compound & system & method & remark & C_Q(⁷¹Ga) [MHz] \\
\hline
gallium zinc oxide (amorphous, 2 Ga per 1 Zn) & Ga atom (bonded to 4 O; 3.13 Å from the defect) at an O vacancy holding two H (charge 0; as two H on metals; the missing O was bonded to 2 Ga and 1 Zn; nearest metals Ga at 1.7 Å, Ga at 1.9 Å, Zn at 2.0 Å, Zn at 3.0 Å and Ga at 3.1 Å) & LAK on r2SCAN geometries & such values missed their lab check; a learned potential made the glass; the sign means little, as η is near 1 & -12.7 \\